DFT results

gas-phase reaction CH3CH2NH2 → CH2NH2 + CH3 by optB88-vdW//PBE0-D3(BJ) (remark: not checked against measurements) -> Δ_rH(298 K) 324.8 kJ/mol
gas-phase ligand exchange Rh(Me-amd)(CO)2 + Zn(C2H5)2 → Rh(C2H5)(CO)2 + Zn(Me-amd)(C2H5), Me-amd: N,N'-dimethylacetamidinate by PBE0-D3(BJ)//ωB97X-D3(BJ) (remark: not checked against measurements) -> Δ_rH(298 K) 19.1 kJ/mol